First-principles data

r2SCAN+rVV10 predicts that a substrate-free HfO2 film 8 cation layers thick, cut parallel to the (112) plane of the tetragonal P42/nmc crystal (indexed on a 3.6 × 3.6 × 5.2 Å cell, with 3 HF taken up on each face per 36 Å² cell) (remark: not checked against measurements; it may have no barrier to the lower form; sensitive to the arrangement of H; only metastable; the k-mesh can miss a band edge) has an ionisation energy (mean of both faces) of 7.80 eV, an electron affinity (mean of both faces) of 2.59 eV and a calculated band gap (counting any surface states) of 5.22 eV.